At the r2SCAN+U level, Mn4AlB5O12Te [I-4] shows a density of 3.92 g/cm³. According to G₀W₀@r2SCAN+U with spin-orbit coupling, Cu3FeO9Rh4 [P-6m2] (start: r²SCAN+U) has a band gap by G0W0 from r2SCAN+U with spin-orbit coupling of 1.37 eV and a splitting of the conduction edge between the spins by G0W0 from r2SCAN+U with spin-orbit coupling of 0.00 eV. According to r2SCAN+rVV10, GeSe3 [C2/m] has a theoretical band gap of 0.14 eV. Experimentally, GeSe3 (amorphous) has an optical gap of 2.09 eV (film, PECVD, as-deposited, contains hydrogen, Tauc plot). At the r2SCAN level, Ga7B3 [C2/m] shows a volume of 16.4 Å³/atom. According to r2SCAN+U, FMnMoNaO4 [C2/c] has a shear modulus of 32 GPa and a Young's modulus of 81 GPa. According to r2SCAN, BeNiW (101) [Pnma] (no spin) has a surface energy of 3.38 J/m2. At the r2SCAN level, Mo3N4V [P-6m2] shows a formation energy of -0.65 eV/atom. According to r2SCAN, CdCr2SeS3 [Imm2] has a bulk modulus of 84 GPa. At the r2SCAN level, Sr3MoTe5 [Amm2] shows a formation energy of -1.15 eV/atom. At the r2SCAN level, Nb4Te8Ti [P63/mmc] (remark: the magnetic order is undecided) shows a magnetic moment of 0.00 μB/atom. At the r2SCAN level, LiMg2CoFeS5 [C2] shows a largest atomic moment of 3.62 μB, a magnetisation of 0.11 T and a lead of parallel spins over the best other order of -172 meV per magnetic atom. At the r2SCAN level, Cu2ZrRuO6 [Ibca] shows a volume of 11.3 Å³/atom. According to r2SCAN+rVV10, Ba2Sb2Te5 [Pnnm] has a magnetic moment of 0.00 μB/atom. According to r2SCAN, LaMnCo8Si4 [I4/mcm] has a magnetic moment of 0.86 μB/atom. According to r2SCAN, NiSi5Sr3 [P-62m] has a magnetic moment of 0.00 μB/atom. According to HSE06, Al6As4MgTe4 [F-43m] has a volume of 26.9 Å³/atom.